compound  system  functional  remark  Bader atomic charge q(Co) in the electronic ground state [e]  Bader charge of Co with the core hole (hole charge included) [e]  ground-state local spin moment of Co [Bohr magnetons]  local spin moment ms(Co) with the core hole present [Bohr magnetons]  spread of initial-state Co 2p3/2 binding-energy shifts over like sites (maximum minus minimum) [eV]
bare Co(0001)  surface Co atom (bonded to 9 Co, and to C of the adsorbate; 0.1 Å above the adsorbate-free surface's top heavy atom; one of 2 alike) beside reacted RuCp2 (split into C10H9Ru (on Co) and H (on Co)), coverage 1.19 per nm²  r2SCAN on r2SCAN+rVV10 geometries  other products may be lower  0.13  0.00  1.88  0.52  0.10